Calculated properties

Crystal; Symmetry; Case; Theory; Result
B2 K1 O6 Ta1; R-3, no. 148; -; DFT (PBEsol); mean atomic volume 13 Å³ per atom
Ge1 Nb1 Pd1; P63mc, no. 186; on the lattice of HfPdGe; hybrid DFT (HSE06); mean density of states in a window of roughly ±0.2 eV centred on EF 0.612 states/eV per atom
GaBP2; R3m; +3% uniaxial strain along [1-100]; DFT (LDA); "strain energy 7.682 meV/atom; uniaxial tensile stress (negative in compression) 5.350 GPa"
Al6 As2 P3 Sb1; P-4m2, no. 115; -; HISS; calculated smallest direct gap 1.831 eV